Crystal; Space group; Case; Method; Displacement d_max of the most displaced host atom [angstrom]
WRuCo2; P4/mmm; neutral B interstitial, 32-atom cell; r2SCAN; 0.132